We ran PBE0-D3(BJ)/SMD//B3LYP-D4 with no outer waters on the aqueous conversion of [Ru(C2H7NO)2(H2O)2]²⁺ (octahedral, singlet, ligand bound by 2 alcohol OH and 2 amine N, protonated at coordinated alcohol O ×2) to [Ru(C2H7NO)2(H2O)4]²⁺ (octahedral, singlet, ligand bound by 2 amine N, protonated at alcohol O ×2) (balanced by liquid water; ligand, in any protonation state: ethanolamine) (remark: not checked against measurements) and found that its standard Gibbs energy change at 25 °C is 35.2 kJ/mol.